First-principles data

(001)-oriented InLiSi$_{2}$O$_{6}$ pyroxene surface, 10.1 Å film
functional: LDA
remark: doubtful: it includes the strain energy of another functional's geometry
surface formation energy: 1.5 J m-2

(110)-oriented Al$_{5}$IrFe$_{4}$ surface (P4/mmm, #123), 6.1 Å film
functional: PBEsol
surface formation energy: 2.4 J m-2

(010)-oriented MgBa$_{3}$Ge$_{2}$ surface (Ibam, #72), 7.7 Å film
functional: HSE06
surface formation energy: 0.4 J m-2

TiRhPtZn (I-4m2), (100) surface, 6.0 Å film
functional: PET-OMat-S (machine-learned potential)
surface formation energy: 2.0 J m-2

RbIn4I5 (I4/m), (110) surface, 7.7 Å film
functional: LDA
surface formation energy: 0.2 J m-2

(010)-oriented BiPbO$_{2}$F surface (P2$_{1}$/m, #11), 7.7 Å film
functional: SevenNet-l3i5 (machine-learned potential)
surface formation energy: 0.2 J m-2

SrOs2O6 (P-31m), (10-11) surface, 10.2 Å film
functional: vdW-DF3-opt2
remark: doubtful: it includes the strain energy of another functional's geometry
surface formation energy: 0.9 J m-2

(311)-oriented simple cubic Po surface, 7.0 Å film
functional: LDA
remark: doubtful: it includes the strain energy of another functional's geometry
surface formation energy: 0.5 J m-2

(101)-oriented Cu$_{2}$Pt$_{3}$Mo surface (P4/mmm, #123), 5.3 Å film
functional: PBEsol
surface formation energy: 2.2 J m-2

(010)-oriented KRbC$_{2}$ surface (Pnma, #62), 11.4 Å film
functional: HISS
remark: doubtful: it includes the strain energy of another functional's geometry
surface formation energy: 0.3 J m-2

PbSnSe2 (R-3m), (11-20) surface, 4.3 Å film
functional: PBEsol
surface formation energy: 0.3 J m-2

(0001)-oriented SnAu$_{2}$In$_{2}$ surface (P$\bar{3}$m1, #164), 12.8 Å film
functional: r²SCAN
surface formation energy: 0.4 J m-2

PbHfO3 (C2/m), (110) surface, 3.7 Å film
functional: PBEsol
surface formation energy: 0.5 J m-2

(110)-oriented GaMn$_{4}$Hf$_{5}$ surface (P4/mmm, #123), 6.7 Å film
functional: HISS
remark: doubtful: it includes the strain energy of another functional's geometry
surface formation energy: 1.2 J m-2

(100)-oriented Co$_{3}$Fe$_{5}$ surface (I4/mmm, #139), 9.9 Å film
functional: MEAM (force field)
surface formation energy: 2.4 J m-2

(11$\bar{2}$0)-oriented RuNbGe surface (P$\bar{6}$m2, #187), 4.2 Å film
functional: HSE12
remark: doubtful: it includes the strain energy of another functional's geometry
surface formation energy: 2.3 J m-2

(0001)-oriented hcp Sn surface (P6$_{3}$/mmc, #194), 21.3 Å film
functional: PBEsol
surface formation energy: 0.5 J m-2
expt.: Sn (I41/amd): mean surface energy = 0.685 J/m² (at the melting point)

MnP-type IrSi (Pnma), (010) surface, 4.9 Å film
functional: vdW-DF3-opt1
remark: doubtful: it includes the strain energy of another functional's geometry
surface formation energy: 2.2 J m-2

Pd4AuZn5 (P4/mmm), (110) surface, 4.1 Å film
functional: r²SCAN
surface formation energy: 1.4 J m-2

(110)-oriented Ru$_{2}$Ti$_{3}$ surface (P4/mmm, #123), 4.3 Å film
functional: HSE12
remark: doubtful: it includes the strain energy of another functional's geometry
surface formation energy: 2.6 J m-2

(010)-oriented Zn$_{2}$MgTe$_{3}$ surface (Cc, #9), 13.2 Å film
functional: PBEsol
surface formation energy: 0.3 J m-2

(100)-oriented TlSe-type GaInTe$_{2}$ surface (I4/mcm, #140), 8.3 Å film
functional: PBEsol
surface formation energy: 0.2 J m-2

(110)-oriented ZnRh$_{5}$W$_{4}$ surface (P4/mmm, #123), 7.8 Å film
functional: r²SCAN
surface formation energy: 3.1 J m-2

(001)-oriented Pt$_{4}$La$_{3}$Ge$_{2}$ surface (C2/m, #12), 16.5 Å film
functional: r2SCAN+SOC
remark: doubtful: it includes the strain energy of another functional's geometry
surface formation energy: 0.9 J m-2